First-principles data

| Compound | Symmetry | System | Method | (0/+) charge transition level above the VBM [eV] | Donor ionization energy (0/+) [eV] |
|---|---|---|---|---|---|
| potassium copper zirconium selenide KCuZrSe$_3$ | Cmcm | Mg$_\text{Cu}$ center | DD-RSH-CAM | 1.26 | 0.00 |